- SeSn$_3$Te$_2$ [P$\bar{3}$m1], P$\bar{3}$m1 site ordering, fraction of unlike pairs = 33%: WC computed band gap 0.00 eV
- C32H16O6 [P21/c], at 1 GPa: M06-SX computed band gap 1.72 eV
- Bi$_2$O$_6$W [Aea2], -2% (100) biaxial strain: GGA-PBEsol computed band gap 1.76 eV
- Cd3ZnS3Te [P3m1], at 4 GPa: WC computed band gap 0.00 eV
- As$_2$CaMn$_2$ [P4/nmm]: PBEsol+DMFT (remark: not the ground state) computed band gap 0.00 eV
- BiIO, sheet, biaxial in-plane strain ε = +2.25%: HSE06@PBE computed band gap 2.12 eV
- Pd4Mg3Al [Im-3m]: AM05 computed band gap 0.00 eV
- Pt2PSb2Cl [P21], same cell size and shape as Pd2PSb2Cl: r²SCAN computed band gap 0.00 eV
- MgO$_3$Ti [I4/m]: HSE computed band gap 5.70 eV; vs measured: MgO3Ti (geikielite, R-3): band gap = 3.7 eV
- MgPb$_4$S$_2$Se$_3$ [R$\bar{3}$m]: GGA-PBEsol computed band gap 0.22 eV
- Ta2In [I4/mmm]: HSE computed band gap 0.00 eV
- MnPt$_6$Rh$_2$ [C2/m], same cell size and shape as MnRh$_2$Ni$_6$: HISS computed band gap 0.00 eV